Computed values

KLYF (KLiYF<sub>5</sub>) (P2<sub>1</sub>/c)
functional: r²SCAN
highest polar LO phonon frequency: 576 cm-1

KNdGeS<sub>4</sub> (P2<sub>1</sub>)
functional: r²SCAN
powder d<sub>eff</sub>: 3.45 pm/V
largest second-harmonic generation d coefficient for all-parallel polarisations: 7.80 pm/V
Miller's rule coefficient Δ: 0.076 pm/V

magnesium tantalate (MgTa<sub>2</sub>O<sub>6</sub>) (P4<sub>2</sub>/mnm), O 1s
functional: HSE06
core-level binding energy referenced to the VBM: 526.91 eV

potassium cadmium trichloride (KCdCl<sub>3</sub>) (Pnma), temperature: 300 K
functional: r2SCAN+rVV10
force from third-order IFCs as % of that from second-order IFCs at classical thermal displacements: 27
percentage share of four-phonon interactions in the scattering of heat-conducting phonons: 12
percentage contribution of tunneling to thermal conductivity: 26

TiAsTe (Immm)
functional: HSE06 + spin-orbit coupling
intrinsic electrical conductivity in the c direction divided by the relaxation time at 300 K: 31 ×10¹⁸ per Ω m s
intrinsic electrical conductivity in the c direction divided by the relaxation time at 600 K: 33 ×10¹⁸ per Ω m s
intrinsic electrical conductivity in the c direction divided by the relaxation time at 900 K: 36 ×10¹⁸ per Ω m s

Sr<sub>2</sub>Mg<sub>2</sub>P<sub>3</sub> (C2/m), temperature: 600 K
functional: r²SCAN
frequency below which phonons contribute 50% of κ<sub>L</sub> in 100 nm grains: 61 cm-1
frequency below which phonons contribute 90% of κ<sub>L</sub> in 100 nm grains: 182 cm-1

CaLa<sub>2</sub>GeO<sub>6</sub> (R-3)
functional: r²SCAN
remark: without LO-TO splitting
highest Γ-point phonon frequency: 689 cm-1

Cu<sub>2</sub>ZnSiTe<sub>3</sub>S (Cm)
functional: r²SCAN
refractive index for light polarized at θ = 87° from z and φ = 180° from x: 3.049
n<sub>b</sub>: 3.174
refractive index for light polarized at θ = 3° from z and φ = 0° from x: 3.235

PrIr2B2 (Fddd)
functional: r²SCAN
F<sub>vib</sub> including zero-point energy at 50 K: 52 meV atom⁻¹
F<sub>vib</sub> including zero-point energy at 100 K: 49 meV atom⁻¹
F<sub>vib</sub> including zero-point energy at 200 K: 33 meV atom⁻¹
F<sub>vib</sub> including zero-point energy at 298 K: 9 meV atom⁻¹
F<sub>vib</sub> including zero-point energy at 600 K: -103 meV atom⁻¹
F<sub>vib</sub> including zero-point energy at 1000 K: -309 meV atom⁻¹

SrIn2As2 (P63/mmc), at 600 K
functional: r2SCAN+rVV10
force from third-order IFCs as % of that from second-order IFCs at classical thermal displacements: 27
percentage share of four-phonon interactions in the scattering of heat-conducting phonons: 13
percentage contribution of tunneling to thermal conductivity: 5

Cd<sub>2</sub>TeS (R3m)
functional: r2SCAN + spin-orbit coupling
remark: The undoped crystal's own electrons and holes change the coefficient by 10 μV/K or more up to 10¹⁹ per cm³ at 600 K and up to 10¹⁹ at 900 K, and the second set's often at heavier doping and lower temperature too. Those values, of which some even have their sign reversed, hang on the gap, and on giving electrons and holes the same relaxation time. r2SCAN usually makes a gap too narrow. HSE06 gives these bands a gap of 0.59 eV
electrical conductivity per relaxation time σ/τ of the undoped material at 300 K: 0.013 ×10¹⁸ per Ω m s
electrical conductivity per relaxation time σ/τ of the undoped material at 600 K: 0.29 ×10¹⁸ per Ω m s
electrical conductivity per relaxation time σ/τ of the undoped material at 900 K: 1.0 ×10¹⁸ per Ω m s

YCu<sub>2</sub>InO<sub>4</sub> (P-3m1)
functional: r²SCAN
average on-site force constant of Y: 254 N/m
average on-site force constant of Cu: 178 N/m
average on-site force constant of In: 219 N/m
average on-site force constant of O: 204 N/m

Ho(SeO<sub>3</sub>)Cl (Pnma), temperature: 600 K
functional: r²SCAN
force from third-order IFCs as % of that from second-order IFCs at classical thermal displacements: 22
percentage share of four-phonon interactions in the scattering of heat-conducting phonons: 31
percentage contribution of tunneling to thermal conductivity: 28

BaLaAuTe<sub>2</sub>S (Cmcm), electron transport
functional: r2SCAN + spin-orbit coupling
remark: The undoped crystal's own electrons and holes change the coefficient by 10 μV/K or more up to 10¹⁸ per cm³ at 900 K, and the second set's often at heavier doping and lower temperature too. Those values hang on the gap, and on giving electrons and holes the same relaxation time. r2SCAN usually makes a gap too narrow
peak τ-scaled power factor σS²/τ at 300 K under the constraint abs(S) ≥ 100 μV K⁻¹: 5.4 ×10¹⁰ W/(m K² s)

Sc<sub>4</sub>O<sub>4</sub>Se<sub>3</sub> (Amm2), electron transport
functional: r2SCAN + spin-orbit coupling
remark: The undoped crystal's own electrons and holes change the coefficient by 10 μV/K or more up to 10¹⁸ per cm³ at 900 K, and the second set's often at heavier doping and lower temperature too. Those values hang on the gap, and on giving electrons and holes the same relaxation time. r2SCAN usually makes a gap too narrow. HSE06 gives these bands a gap of 1.39 eV
maximum S²σ/τ at 300 K: 29 ×10¹⁰ W/(m K² s)
maximum S²σ/τ at 600 K: 56 ×10¹⁰ W/(m K² s)
maximum S²σ/τ at 900 K: 77 ×10¹⁰ W/(m K² s)

potassium hexabromoselenate (K<sub>2</sub>SeBr<sub>6</sub>) (P4/mnc)
functional: HSE06
ion-clamped dielectric constant: 4.36
refractive index n: 2.09
birefringence δ: 0.041
sub-bandgap reflectance: 0.124
electronic polarisability: 34.8 Å³ per formula unit

Sr<sub>2</sub>TiO(PO<sub>4</sub>)<sub>2</sub> (Cc)
functional: r²SCAN
F<sub>vib</sub> including zero-point energy at 50 K: 83 meV atom⁻¹
F<sub>vib</sub> including zero-point energy at 100 K: 82 meV atom⁻¹
F<sub>vib</sub> including zero-point energy at 200 K: 73 meV atom⁻¹
F<sub>vib</sub> including zero-point energy at 298 K: 58 meV atom⁻¹
F<sub>vib</sub> including zero-point energy at 600 K: -22 meV atom⁻¹
F<sub>vib</sub> including zero-point energy at 1000 K: -181 meV atom⁻¹

Cs<sub>3</sub>NiCl<sub>5</sub> (C2/m)
functional: r2SCAN+U+rVV10
remark: has imaginary modes; without LO-TO splitting
highest Γ-point phonon frequency: 313 cm-1

Ca6Ge2NF (Fm-3m), electrons
functional: r2SCAN + spin-orbit coupling
remark: The undoped crystal's own electrons and holes change the coefficient by 10 μV/K or more up to 10¹⁸ per cm³ at 600 K and up to 10¹⁹ at 900 K, and the second set's often at heavier doping and lower temperature too. Those values hang on the gap, and on giving electrons and holes the same relaxation time. r2SCAN usually makes a gap too narrow. HSE06 gives these bands a gap of 0.66 eV
maximum S²σ/τ at 300 K: 4.8 ×10¹⁰ W/(m K² s)
maximum S²σ/τ at 600 K: 13 ×10¹⁰ W/(m K² s)
maximum S²σ/τ at 900 K: 23 ×10¹⁰ W/(m K² s)

Mg<sub>2</sub>InWO<sub>6</sub> (P1)
functional: r2SCAN+U and HSE06
highest polar LO phonon frequency: 809 cm-1

tin monoxide (SnO) (Pmn2<sub>1</sub>)
functional: r2SCAN+rVV10
highest phonon frequency ω<sub>max</sub>: 629 cm-1
maximum ω<sub>LO</sub>(Γ): 629 cm-1
mean vibrational frequency: 258 cm-1
Debye temperature Θ<sub>D</sub> based on the mean phonon frequency ⟨ω⟩: 494 K
maximum phonon gap: 54 cm-1
vibrational energy at 0 K: 47.9 meV atom⁻¹
experimental value: SnO (amorphous): Debye temperature 181 K (from Mössbauer recoil-free fraction, Mössbauer spectroscopy)

Ca<sub>4</sub>GeSe<sub>5</sub> (I4)
functional: r²SCAN
powder d<sub>eff</sub>: 20.9 pm/V
largest second-harmonic generation d coefficient for all-parallel polarisations: 41.5 pm/V
Miller's rule coefficient Δ: 0.130 pm/V

Cd8Te7Se (F-43m)
functional: r2SCAN and r2SCAN+rVV10
static k value: 10.5

CdIn4Br6 (P4/mnc)
functional: r2SCAN+rVV10
Cd-projected mean phonon frequency: 93 cm-1
In-projected mean phonon frequency: 51 cm-1
Br-projected mean phonon frequency: 84 cm-1

Bi<sub>2</sub>In<sub>4</sub>S<sub>9</sub> (P2<sub>1</sub>/m), electron transport
functional: r2SCAN + spin-orbit coupling
Seebeck coefficient (1e+18 cm⁻³ doping, 900 K): -654 μV K⁻¹
Seebeck coefficient (1e+19 cm⁻³ doping, 900 K): -456 μV K⁻¹
Seebeck coefficient (1e+20 cm⁻³ doping, 900 K): -258 μV K⁻¹
Seebeck coefficient (1e+21 cm⁻³ doping, 900 K): -70 μV K⁻¹

Zr2Ti2C3 (C2/m)
functional: r²SCAN
square root of the per-axis mean-square displacement (MSD) of Zr at 0 K: 0.031 Å
square root of the per-axis mean-square displacement (MSD) of Ti at 0 K: 0.037 Å
square root of the per-axis mean-square displacement (MSD) of C at 0 K: 0.052 Å

SrFe2OS2 (Pmmn), at 300 K
functional: r²SCAN
median mean free path of heat carriers: 34 nm
median group speed of heat-conducting phonon modes: 2.5 km s⁻¹
median phonon lifetime (heat-carrying modes): 11 ps

kalsilite (KAlSiO4) (P63), holes
functional: r2SCAN + spin-orbit coupling
Seebeck coefficient (1e+18 cm⁻³ doping, 300 K): 704 μV K⁻¹
Seebeck coefficient (1e+19 cm⁻³ doping, 300 K): 506 μV K⁻¹
Seebeck coefficient (1e+20 cm⁻³ doping, 300 K): 315 μV K⁻¹
Seebeck coefficient (1e+21 cm⁻³ doping, 300 K): 157 μV K⁻¹

Sr3ScRhO6 (R-3c), at 300 K
functional: r²SCAN
force from third-order IFCs as % of that from second-order IFCs at classical thermal displacements: 14
percentage share of four-phonon interactions in the scattering of heat-conducting phonons: 6
percentage contribution of tunneling to thermal conductivity: 7

HfSnSi2O7 (C2)
functional: r²SCAN
largest squared electromechanical coupling factor for thickness-shear vibration: 19.6 %
thin-film piezo coefficient e31f (max.): 3.43 C/m²
(e<sub>31</sub>,f²/ε)_max: 20.0 GPa

Th3P4 (I-43d), at 300 K
functional: r²SCAN
frequency below which phonons contribute 50% of κ<sub>L</sub> in 100 nm grains: 69 cm-1
frequency below which phonons contribute 90% of κ<sub>L</sub> in 100 nm grains: 119 cm-1

BaYCuSeS2 (Cmcm)
functional: r2SCAN + spin-orbit coupling
Seebeck coefficient S (undoped, DOS scattering, 900 K): -641 μV K⁻¹